Compound & Space group & System & observed & Functional & Remark & Result \\
\hline
marcasite-type RuSb₂ & - & neutral hydrogen interstitial (Hᵢ), ruthenium-rich, 24 atoms/cell & - & SevenNet-l3i5 (machine-learned potential) & - & defect formation energy -0.06 eV \\
ordered Sc₀.₂₅Ga₀.₅Al₀.₂₅N & P-42m, no. 111 & germanium substitutional on scandium (Ge_Sc), on 1 of 4 sublattice sites & - & LDA & - & computed width of the largest electronic gap close to E_F 2.624 eV; computed gap between the highest occupied and lowest unoccupied levels 0.000 eV \\
ordered GeS₀.₅Te₀.₅ & Cm, no. 8 & - & - & PBEsol & - & cell volume per atom 22.6 Å³/atom \\
2H-Te₂W & - & two-dimensional structure, 3L & - & LDA & - & IP 4.94 eV \\
Ag₂Cd (001) & Immm, no. 71 & 4.5 Å thick layer & - & SevenNet-l3i5 (machine-learned potential) & - & γ_surf 0.91 J/m2 \\
MgO₂Sn & P2₁/m, no. 11 & - & - & PBE+D3(BJ) & - & E_f -1.73 eV per atom \\
Co3Pd & Imm2 & (100) surface, 5.1 Å film & - & PBEsol & - & average nearest-neighbour interatomic distance 2.384 Å; slab thickness between the outermost nuclei 4.227 Å; separation of the closest pair of atoms 2.351 Å \\
RhSTaTe₃ & - & two-dimensional structure & - & RPBE & doubtful & mean density of states in a window of roughly ±0.4 eV centred on E_F 0.227 states/eV per atom \\
ordered Cd₀.₅Hg₀.₅S & - & (11-20)-oriented film, thickness ≈ 8 Å, indexed as {110} in the underlying cubic cell, Se substituted for the outermost S & - & PBE & - & electron affinity 4.52 eV \\
AlInN₄ScY & Cm, no. 8 & - & - & HSE06 & - & computed E_gap 2.76 eV \\
Mo3WS4Te4 & - & sheet & - & PBE & doubtful: the cell and its end members may not have kept one structure & mixing energy relative to isostructural WSTe and MoSTe sheets -2.185 meV/atom \\
SnOS & P213 & - & - & PBEsol & - & a 5.728 Å \\
AuAl & P21/m & (010) surface, 5.2 Å film & - & LDA & - & mean density of states in a window of roughly ±0.4 eV centred on E_F 0.316 states/eV per atom \\
SiC & P-6m2 & - & SiC (hexagonal, P63mc): density = 3.17 g/cm³ (single crystal, specific gravity) & rev-vdW-DF2 & - & a 3.097 Å; c 6.644 Å; calculated density 2.412 g/cm^3; average nearest-neighbour interatomic distance 1.788 Å; average layer spacing d_avg 3.322 Å \\
nickeline (NiAs) & P63/mmc & - & formation enthalpy = -73.291 kJ/mol (single crystal, 298.15 K) & PBEsol & - & E_f -0.33 eV per atom \\
Ga2Se2Te & R-3m & sheet, 1 layer & - & PET-OMat-S (machine-learned potential) & doubtful: it includes the strain energy of another functional's geometry & E_f -0.33 eV per atom \\
ordered Ga₀.₆Al₀.₄P & Cm, no. 8 & neutral gallium antisite on the aluminum site (Ga_Al) (site 1 of 2), vs. pure elements, 30 atoms/cell & - & PBE & doubtful: it includes the strain energy of another functional's geometry & defect formation energy 0.47 eV \\
ordered In₀.₂₅Al₀.₇₅As & R3m, no. 160 & tin substitutional on arsenic (Sn_As) (site 4 of 4), 25% Sn substitution & - & r2SCAN & - & computed gap between the highest occupied and lowest unoccupied levels 0.000 eV \\
Br₂Cl₇FNa₈Tl₂ & Pm, no. 6 & - & - & PET-MAD-S 1.6 (machine-learned potential) & - & cell volume per atom 23.8 Å³/atom \\
CdMnS₂ & R3m, no. 160 & - & - & PBEsol+U & - & maximum local spin moment 4.465 Bohr magnetons \\
alpha-Li₂O (110) & - & 13.1 Å thick layer & - & rigid-ion Morse (force field) & - & γ_surf 0.93 J/m2 \\
S₄TaW & P-6m2, no. 187 & neutral tungsten vacancy (V_W), calculated in a cell of 24 atoms & - & r2SCAN+D3(BJ) & - & average outward relaxation of the first-neighbor shell around the defect 0.055 Å; maximum displacement of a host atom from its unrelaxed position 0.107 Å \\
MoS₂ & - & neutral molybdenum vacancy (V_Mo) in a sheet, sulfur-rich, 36 atoms/cell & - & r2SCAN & - & defect formation energy 4.56 eV \\
ordered Cd₀.₅Zn₀.₅O & P3m1, no. 156 & silver substitutional on cadmium (Ag_Cd) (site 2 of 2), on 1 of 8 sublattice sites & - & r2SCAN & - & total magnetic moment per cell 1.062 Bohr magnetons; maximum local spin moment 0.311 Bohr magnetons \\